DFT results

- magnesium zirconium trioxide (01-12) surface (space group R3c): r²SCAN (remark: may be polar) specific surface energy 1.89 J m⁻²
- B4VY (211) surface (space group Pbam): r2SCAN+rVV10 specific surface energy 2.72 J m⁻²